Computed values

Q: What does r2SCAN give for Ga₂Fe₆B in P6̄2m?
A: The G-modulus is 79 GPa and the tensile modulus is 204 GPa.